DFT results

LiCo2Si (Fm-3m) by AM05 (remark: without LO-TO splitting) -> maximum zone-center phonon frequency (no LO-TO splitting) 561 cm^-1